DFT results

- Ba3FeN3 [P63/m], B substituting for N, 1 in 12: DFT-HSE06 (remark: doubtful: it includes the strain energy of another functional's geometry) substitution energy 2.54 eV
- Ni5O8 [C2/m]: DFT-HSE06 (remark: not the ground state) largest spin moment on one atom 1.703 μB
- In2YCsCl6 [R3], substitutional Zn on the In site (Zn_In) (site 2 of 2), on 1 of 6 sublattice sites: DFT-PBEsol net spin moment of the cell 1 μB, largest spin moment on one atom 0.351 μB
- VGaO4(001) [C2/m], film thickness 12.4 Å: HISS ionization energy 8.49 eV
- Y2SbTe [P4/mmm]: DFT-HSE06 (remark: doubtful: it includes the strain energy of another functional's geometry) formation energy -1.52 eV per atom
- VTaB2 [Pm]: DFT-r2SCAN volume 10.2 Å³ per atom
- RhPt5In2 [Pbam], neutral Rh-on-In antisite, 32-atom cell: HISS density of states within about 0.4 eV of the Fermi level 0.609 states/eV per atom
- MgCd3Te4 [Pmm2]: DFT-HSE06 calculated widest gap near the Fermi level 1.942 eV, calculated gap between filled and empty levels 1.942 eV
- YLa4Mg3 [P4/mmm]: DFT-HSE06 density of states within about 0.4 eV of the Fermi level 0.970 states/eV per atom
- Pt12ScMg3 [P4/mmm]: HLE17 density of states within about 0.4 eV of the Fermi level 0.759 states/eV per atom
- CoNaF3 [Cmcm], substitutional Cl on the F site (Cl_F) (site 1 of 2), on 1 of 18 sublattice sites: DFT-HSE06 lattice constant a 3.084 Å, lattice constant b 10.24 Å, lattice constant c 7.744 Å, mean distance from the doped site to its 2 nearest neighbours 2.295 Å
- Al6CuCo [Pmmm]: DFT-r2SCAN density of states within about 0.4 eV of the Fermi level 0.425 states/eV per atom